First-principles data

When I incorporated on the Br sublattice in BiAgCs2Br6 (#139) (site fraction 1/18) is calculated with GGA-PBEsol, the energy of substitution is 0.43 eV. We ran HSE06 hybrid DFT on Al8Pt2Rh5Ir (#69) and found that its calculated E_gap is 0.00 eV. We ran r²SCAN+D3(BJ) on Pb substituting for In (site 1 of 2) in In3Te4 (R-3m) (1 in 12) and found that its energy of substitution is 0.15 eV. We ran GGA-PBEsol on a neutral Ni vacancy (site 2 of 3) in ZnNi4Y2As3 (#115) (vs. pure elements, 30 atoms/cell) and found that its defect formation enthalpy ΔHf is 0.81 eV. We ran r²SCAN+D3(BJ) on CuPtScMg (#216) and found that its electronic density of states near the Fermi level (within about 0.4 eV) is 0.527 states/eV per atom. When the (110) surface of CsK2Sb (Fm-3m) (6.0 Å film) is calculated with SCAN+rVV10, the electron affinity (EA) is 1.74 eV. In experiments on CsK2Sb (cubic, Fm-3m), the electron affinity is 1.1 eV (p-type). When Hg incorporated on the Ga sublattice in Ga2S2Se (#109) (site fraction 1/12) is calculated with r²SCAN+D3(BJ) (remark: doubtful: the moment doesn't fit the electron count, so bands are partly filled on this k-mesh), the calculated widest band gap in the vicinity of the Fermi level is 2.436 eV and the calculated occupied-unoccupied gap is 0.000 eV. We ran GGA-PBEsol on a neutral F vacancy in TiNaKF6 (#149) (supercell of 27 atoms) and found that its net spin magnetic moment per cell is 1 μB and its maximum site-projected spin moment is 0.408 μB. When In substituting for Sr in double perovskite Sr2AlTaO6 (Fm-3m) (1 in 8) is calculated with r2SCAN meta-GGA, the net spin magnetic moment per cell is 1 μB and the maximum site-projected spin moment is 0.474 μB. When O incorporated on the N sublattice (site 3 of 6) in W2Ta5CN6 (#156) (4.17% O-doped) is calculated with r²SCAN+SOC, the electronic density of states near the Fermi level (within about 0.4 eV) is 0.285 states/eV per atom. We ran HSE12 on the (010) surface of AuAg4In (Cmmm) (12.5 Å film) (remark: doubtful: it includes the strain energy of another functional's geometry) and found that its E_surf is 0.94 J m⁻². We ran r2SCAN meta-GGA on I incorporated on the Te sublattice (site 3 of 3) in GaAu2Te3 (#9) (site fraction 1/18) and found that its energy of substitution is -0.19 eV.